Computed values

CCSD(T)//ωB97X-D3(BJ) gives IrOF<sub>2</sub>⁻ formation by electron attachment to gas-phase IrO<sub>2</sub>F<sub>2</sub> with loss of a neutral oxygen atom (remark: not checked against measurements; a large triples correction) a thermochemical threshold at 0 K of 0.24 eV.

ωB97M-V//ωB97X-D3(BJ) predicts that the gas-phase dissociative ionization e⁻ + BMe(NEtMe) → B(NEtMe)⁺ + CH3 + 2 e⁻ (remark: not checked against measurements) has a thermochemical threshold at 0 K of 10.93 eV.